| Formula | Method | Remark | Result |
|---|---|---|---|
| 1T-HfSe$_2$ monolayer, free-standing, with adjacent upper-face and lower-face Se vacancies at minimum separation and one Fe atom | HSE06+rVV10 on r2SCAN+rVV10 geometries | not checked against measurements; the empty opening is metastable; assumes that the spin changes freely | permeation barrier across the sheet, referenced to the landing site 1.14 eV |
| one Na atom on free-standing monolayer 1T-PtSe2 with one Se vacancy in the upper face | HSE06+rVV10 on r2SCAN+rVV10 geometries | not checked against measurements | activation energy for passing through the sheet from above, starting from the landing site 2.82 eV; penetration barrier from below, relative to the landing site 2.51 eV |
| one Co atom on free-standing pristine monolayer h-BN, at 4% biaxial tension | r2SCAN+rVV10 | not checked against measurements; assumes that the spin changes freely | permeation barrier across the sheet, referenced to the landing site 3.83 eV |
| single Na adatom on free-standing monolayer h-BN containing a B monovacancy with its 3 edge atoms substituted by O | HSE06+rVV10 on r2SCAN+rVV10 geometries | not checked against measurements | permeation barrier across the sheet, referenced to the landing site 3.44 eV |
| one K atom on free-standing graphene with a single C vacancy | HSE06+rVV10 on r2SCAN+rVV10 geometries | not checked against measurements | permeation barrier across the sheet, referenced to the landing site 9.03 eV |
| one Pt atom on free-standing monolayer h-BN with a single B vacancy, at 4% biaxial tension | RPBE on r2SCAN+rVV10 geometries | not checked against measurements; leaving the opening costs more | permeation barrier across the sheet, referenced to the landing site 0.91 eV |
| Pd/1H-WSe$_2$ free-standing monolayer with a four-Se vacancy cluster made of two adjacent empty columns (one Pd atom) | r2SCAN+rVV10 | not checked against measurements; leaving the opening costs more | permeation barrier across the sheet, referenced to the landing site 1.40 eV |
| one Au adatom on free-standing monolayer 1H-MoS$_2$ carrying a columnar O double substitution of S | r2SCAN+rVV10 | not checked against measurements | permeation barrier across the sheet, referenced to the landing site 5.47 eV |
| isolated Ti atom on suspended pristine graphene | r2SCAN+rVV10 | not checked against measurements; assumes that the spin changes freely | permeation barrier across the sheet, referenced to the landing site 6.72 eV |
| Sn (single atom) / free-standing pristine 1L 1H-MoTe$_2$ | r2SCAN+rVV10 | not checked against measurements; the top is a crossing of two electronic states; a trap on the path costs more to leave; assumes that the spin changes freely | permeation barrier across the sheet, referenced to the landing site 2.36 eV |
| one Sb atom on free-standing monolayer 1H-MoTe2 with O in place of one Te of the upper face | r2SCAN+rVV10 | not checked against measurements; assumes that the spin changes freely | activation energy for passing through the sheet from above, starting from the landing site 2.41 eV; penetration barrier from below, relative to the landing site 2.22 eV |
| one Nb atom on suspended graphene containing a single C vacancy | r2SCAN+rVV10 | not checked against measurements; leaving the opening costs more | permeation barrier across the sheet, referenced to the landing site 4.11 eV |
| one Cr atom on free-standing pristine monolayer 1T-TiS2 | RPBE on r2SCAN+rVV10 geometries | not checked against measurements; assumes that the spin changes freely | permeation barrier across the sheet, referenced to the landing site 1.84 eV |
| one Mn atom on free-standing monolayer 1H-TaS2 with two S vacancies, one in each face and as close as they can be | rev-vdW-DF2 | not checked against measurements; assumes that the spin changes freely | permeation barrier across the sheet, referenced to the landing site 1.82 eV |
| single Cu atom on S-deficient freestanding monolayer 1T-SnS$_2$, one S atom removed from the top surface | HSE06+rVV10 on r2SCAN+rVV10 geometries | not checked against measurements | activation energy for passing through the sheet from above, starting from the landing site 1.10 eV; penetration barrier from below, relative to the landing site 1.69 eV |
| single Ga atom on freestanding GaS monolayer with one S vacancy in the top S layer | RPBE on r2SCAN+rVV10 geometries | not checked against measurements | activation energy for passing through the sheet from above, starting from the landing site 2.45 eV; penetration barrier from below, relative to the landing site 2.37 eV; activation energy for penetration of the sheet from its lowest-energy site 1.98 eV |
| Cr (single atom) / free-standing pristine 1L 1H-WSe$_2$ | rev-vdW-DF2 on r2SCAN+rVV10 geometries | not checked against measurements; assumes that the spin changes freely | permeation barrier across the sheet, referenced to the landing site 1.99 eV |
| one Fe atom on suspended graphene containing a single C vacancy | r2SCAN+rVV10 | not checked against measurements; an electronic state is unsure; leaving the opening costs more | permeation barrier across the sheet, referenced to the landing site 2.53 eV |
| one Sb atom on free-standing monolayer 1H-TaS2 with O in place of one S of the upper face | RPBE on rev-vdW-DF2 geometries | not checked against measurements | activation energy for passing through the sheet from above, starting from the landing site 4.24 eV; penetration barrier from below, relative to the landing site 4.47 eV |
| one Y atom on free-standing pristine monolayer 1H-WS2 | HSE06+rVV10 on r2SCAN+rVV10 geometries | not checked against measurements; assumes that the spin changes freely | permeation barrier across the sheet, referenced to the landing site 4.90 eV |
| single Sb atom on freestanding 1H-NbS$_2$ monolayer with an S divacancy formed by removing the top and bottom S atoms of one column | rev-vdW-DF2 | not checked against measurements | permeation barrier across the sheet, referenced to the landing site 1.25 eV |
| one Ru atom on free-standing monolayer 1H-MoS2 with one S vacancy in the upper face, at 6% biaxial tension | r2SCAN+rVV10 | not checked against measurements; assumes that the spin changes freely; leaving the opening costs more | activation energy for passing through the sheet from above, starting from the landing site 1.08 eV; penetration barrier from below, relative to the landing site 1.08 eV |
| single Au atom on Se-deficient freestanding monolayer 1T-HfSe$_2$, one Se atom removed from the top surface | r2SCAN+rVV10 | not checked against measurements | activation energy for passing through the sheet from above, starting from the landing site 3.88 eV; penetration barrier from below, relative to the landing site 0.76 eV |
| one Rh atom on an ideal, vacancy-free GaSe ML membrane (freestanding) | r2SCAN+rVV10 | not checked against measurements; a trap on the path costs more to leave | permeation barrier across the sheet, referenced to the landing site 0.04 eV |
| single Sc atom on freestanding monolayer 1H-MoSe$_2$ with one Mo and its six coordinating Se atoms removed | RPBE on r2SCAN+rVV10 geometries | not checked against measurements; may not be converged; the empty opening is metastable; assumes that the spin changes freely; leaving the opening costs more; this method shows no barrier at that structure | permeation barrier across the sheet, referenced to the landing site -0.01 eV |
| single Mg atom on freestanding InSe monolayer with one Se vacancy in the top Se layer | HSE06+rVV10 on r2SCAN+rVV10 geometries | not checked against measurements; a trap on the path costs more to leave; from below, a trap on the path costs more to leave; leaving the opening costs more | activation energy for passing through the sheet from above, starting from the landing site 0.78 eV; penetration barrier from below, relative to the landing site 0.73 eV |
| single Ir atom on freestanding GaSe monolayer with one Se vacancy in the top Se layer | rev-vdW-DF2 on r2SCAN+rVV10 geometries | not checked against measurements; a trap on the path costs more to leave; from below, a trap on the path costs more to leave; assumes that the spin changes freely; leaving the opening costs more | activation energy for passing through the sheet from above, starting from the landing site 3.99 eV; penetration barrier from below, relative to the landing site 0.19 eV |
| W adatom on a free-standing 1H-WS$_2$ monolayer with a nearest-neighbour S divacancy in the top layer | r2SCAN+rVV10 | not checked against measurements; from below, a trap on the path costs more to leave; leaving the opening costs more | activation energy for passing through the sheet from above, starting from the landing site 3.36 eV; penetration barrier from below, relative to the landing site 1.71 eV |
| lone lithium atom on a free-standing one-layer 1H-TaS$_2$ membrane with one missing S atom in the top face | RPBE on rev-vdW-DF2 geometries | not checked against measurements | activation energy for passing through the sheet from above, starting from the landing site 3.77 eV; penetration barrier from below, relative to the landing site 3.53 eV |
| one Pd atom on an unsupported 1H-MoS$_2$ monolayer in which a single Mo is replaced with Re | HSE06+rVV10 on r2SCAN+rVV10 geometries | not checked against measurements | permeation barrier across the sheet, referenced to the landing site 4.51 eV |
| single Sb adatom on a free-standing pristine hexagonal SiO$_2$ bilayer | r2SCAN+rVV10 | not checked against measurements; the top is a crossing of two electronic states; assumes that the spin changes freely | permeation barrier across the sheet, referenced to the landing site 2.70 eV |
| Zn single atom on suspended monolayer h-BN with a single V_B defect | HSE06+rVV10 on r2SCAN+rVV10 geometries | not checked against measurements; leaving the opening costs more | permeation barrier across the sheet, referenced to the landing site 0.65 eV |